Simulation summary

Within r2SCAN, an O atom (bonded to 3 Ga; 2.74 Å from the defect) at an O vacancy holding one H (charge +1; as H on metal; the missing O was bonded to 3 Ga; nearest metals Ga at 1.8 Å, Ga at 1.9 Å, Ga at 2.8 Å, Ga at 3.5 Å and Ga at 3.7 Å) in Ga-Zn-O in the amorphous phase (Ga:Zn at. ratio 2:1) (remark: such values missed their lab check; a learned potential made the glass; includes a lasting rearrangement of the glass) is found to have a quadrupole coupling C_Q of ¹⁷O of 6.43 MHz and a field-gradient asymmetry η of 0.14.